Computed values

r2SCAN+rVV10 on rescaled rev-vdW-DF2 geometries predicts that Cl out-diffusion at the Mo/Si-terminated (110) face of tetragonal MoSi$_{2}$ (chlorine at 1.9 atoms/nm², subsurface-to-surface, from the lowest-energy site 2.15–4.3 Å deep to the lowest-energy surface site) (remark: not checked against measurements; metastable, as a structure with a displaced host atom lies over 1 eV lower; a lower route may have been missed; the saddle leads to a state with a displaced host atom; not the effective barrier, as the route passes a lower minimum that would trap the atom) has a transition-state energy relative to the initial state, excluding zero-point energy of 0.20 eV.

RPBE on rescaled rev-vdW-DF2 geometries gives outward H transport at the C49-TiSi$_{2}$(021) surface terminated by Si (axes a < c < b, the most weakly bound atom of an adsorbed layer of 9.8 H atoms/nm² (8 per cell), with the others left on the surface, from its most stable site up to 2.37 Å deep to that on the surface) (remark: not checked against measurements; the real surface would probably be partly covered by its own adatoms; metastable, as a structure with another adatom moved lies lower; not the effective barrier, as the route passes a lower minimum that would trap the atom) a transition-state energy relative to the initial state, excluding zero-point energy of 0.05 eV.

rev-vdW-DF2 gives outdiffusion of atomic fluorine at the cobalt/silicon-terminated CoSi$_{2}$(110) surface (1.2 F/nm², most stable site at 2.15–4.3 Å depth → most stable site at depth ≤ 2.15 Å) (remark: not checked against measurements; not the effective barrier, as the route passes a lower minimum that would trap the atom) a transition-state energy relative to the initial state, excluding zero-point energy of 0.63 eV.

BEEF-vdW on rescaled rev-vdW-DF2 geometries gives outdiffusion of atomic oxygen at the aluminum/cobalt-terminated CoAl(110) surface (most weakly bound atom of a 4.4 atoms/nm² O adlayer (3 per cell), the rest remaining adsorbed, from its most stable site at a depth of 2.15–4.3 Å to its most stable subsurface site within 2.15 Å of the surface) (remark: not checked against measurements; magnetic, but relaxed without spin; not the effective barrier, as the route passes a lower minimum that would trap the atom) a transition-state energy relative to the initial state, excluding zero-point energy of 0.10 eV.

rev-vdW-DF2 gives C diffusion toward the bulk at the Ru(10-11) surface (1.5 C/nm², most stable site at depth ≤ 2.15 Å → most stable site at 2.15–4.3 Å depth) (remark: not checked against measurements; not the effective barrier, as the route passes a lower minimum that would trap the atom) a transition-state energy relative to the initial state, excluding zero-point energy of 2.03 eV.

rev-vdW-DF2 predicts that inward diffusion of O at the Ni-terminated δ-Ni2Si(100) surface (axes b < a < c, 1.9 O atoms/nm², from its most stable site up to 2.15 Å deep to that 2.15 to 4.3 Å deep) (remark: not checked against measurements; a whole plane shifted sideways, so it may depend on the slab's size; a lower route may have been missed; not the effective barrier, as the route passes a lower minimum that would trap the atom) has a transition-state energy relative to the initial state, excluding zero-point energy of 1.46 eV.

BEEF-vdW on rescaled rev-vdW-DF2 geometries predicts that outward diffusion of O at the Ru/Si-terminated CsCl-type RuSi(110) surface (the most weakly bound atom of an adsorbed layer of 5.5 O atoms/nm² (4 per cell), with the others left on the surface, from its most stable site 2.15 to 4.3 Å deep to that on the surface) (remark: not checked against measurements; the layer reconstructs the surface, and other reconstructions may be lower; not the effective barrier, as the route passes a lower minimum that would trap the atom) has a transition-state energy relative to the initial state, excluding zero-point energy of 0.41 eV.

rev-vdW-DF2 predicts that inward diffusion of H at the Al/Rh-terminated RhAl(110) surface (the most weakly bound atom of an adsorbed layer of 10.6 H atoms/nm² (8 per cell), with the others left on the surface, from its most stable site up to 2.15 Å deep to that 2.15 to 4.3 Å deep) (remark: not checked against measurements; not the effective barrier, as the route passes a lower minimum that would trap the atom) has a transition-state energy relative to the initial state, excluding zero-point energy of 0.50 eV.

BEEF-vdW on rescaled rev-vdW-DF2 geometries predicts that inward diffusion of S at the Ir(111) surface (1.7 S atoms/nm², from its most stable site up to 2.15 Å deep to that 2.15 to 4.3 Å deep) (remark: not checked against measurements; metastable, as a structure with a displaced host atom lies lower; the saddle leads to a state with a displaced host atom; not the effective barrier, as the route passes a lower minimum that would trap the atom) has a transition-state energy relative to the initial state, excluding zero-point energy of 2.37 eV.

rev-vdW-DF2 gives O ingress at the Si-terminated (110) face of Mo$_{3}$Si (O overlayer of areal density 4.4 nm⁻² (3 atoms per cell), most weakly held atom penetrating from its optimal site no more than 2.15 Å beneath the surface to its optimal site 2.15 to 4.3 Å beneath it, remainder left adsorbed) (remark: not checked against measurements; a host atom moved far off its site; not the effective barrier, as the route passes a lower minimum that would trap the atom) a transition-state energy relative to the initial state, excluding zero-point energy of 2.04 eV.

r2SCAN+rVV10 on rescaled rev-vdW-DF2 geometries gives N diffusion toward the bulk at the Cu(100) surface (N overlayer of areal density 5.1 nm⁻² (3 atoms per cell), most weakly held atom penetrating from its optimal site no more than 2.15 Å beneath the surface to its optimal site 2.15 to 4.3 Å beneath it, remainder left adsorbed) (remark: not checked against measurements; not the effective barrier, as the route passes a lower minimum that would trap the atom) a transition-state energy relative to the initial state, excluding zero-point energy of 1.28 eV.

r2SCAN+rVV10 on rescaled rev-vdW-DF2 geometries predicts that Cl out-diffusion at Si-terminated NiSi$_{2}$(111) (chlorine at 2.0 atoms/nm², resurfacing from the most favorable site at most 2.58 Å deep to the most favorable surface site) (remark: not checked against measurements; a host atom moved far off its site; metastable, as a structure with a displaced host atom lies over 1 eV lower; a lower route may have been missed; the saddle leads to a state with a displaced host atom; not the effective barrier, as the route passes a lower minimum that would trap the atom) has a transition-state energy relative to the initial state, excluding zero-point energy of 0.03 eV.